ordered Mg0.2Hg0.2Zn0.6S (#160) by PET-MAD-S 1.6 (machine-learned potential) → lowest zone-centre optic mode frequency (negative when imaginary) 25.18 1/cm
wurtzite AlP by LDA → lowest zone-centre optic mode frequency (negative when imaginary) 103.5 1/cm
ferroelectric LiNbO3 (#161), +3% biaxial strain in (0001), no Poisson relaxation by PET-MAD-S 1.6 (machine-learned potential) → lowest zone-centre optic mode frequency (negative when imaginary) 139.1 1/cm
Hg3STe2 (#156), uniaxially strained by +0.75% along [0001] by GGA-PBEsol → lowest zone-centre optic mode frequency (negative when imaginary) 18.49 1/cm
Sc2AlN3 (P-3m1) by GGA-PBEsol → lowest zone-centre optic mode frequency (negative when imaginary) 186.3 1/cm, mean electronic dielectric constant ε∞ 9.428
ordered Si0.5Ge0.25Sn0.25 (#115), uniaxially strained by -3% along [001] by GFN1-xTB (tight binding) → lowest zone-centre optic mode frequency (negative when imaginary) 34.76 1/cm
4H-Cu (P63/mmc), +1.5% uniaxial strain along [11-20], other dimensions held by PET-OMat-S (machine-learned potential) → lowest zone-centre optic mode frequency (negative when imaginary) 72.59 1/cm
LiCuS (P63/mmc), +3% biaxial strain in the (0001) plane by r²SCAN → lowest zone-centre optic mode frequency (negative when imaginary) 29.13 1/cm
ordered IrNi3Ge0.5Si3.5 (#6) by SevenNet-l3i5 (machine-learned potential) → lowest zone-centre optic mode frequency (negative when imaginary) 75.55 1/cm
TiMo (#65), [100], [010] shear strain component = +1.2% by GGA-PBEsol → lowest zone-centre optic mode frequency (negative when imaginary) 175.2 1/cm
Cu2O (R-3m) by GGA-PBEsol → lowest zone-centre optic mode frequency (negative when imaginary) 72.68 1/cm
KNbO3 (P4mm) by PBEsol+D3(BJ) → lowest zone-centre optic mode frequency (negative when imaginary) -101.8 1/cm, mean electronic dielectric constant ε∞ 5.877, directionally averaged long-wavelength refractive index 2.424, ne − no -0.175 [experiment: KNbO3 (Amm2): electronic permittivity = 4.5 (single crystal, at 1060 nm, square of refractive index at 1.06 um), refractive index = 2.2 (single crystal, at 633 nm); KNbO3 (orthorhombic, Amm2): size of the birefringence = 0.1323 (single crystal, at 1064 nm)]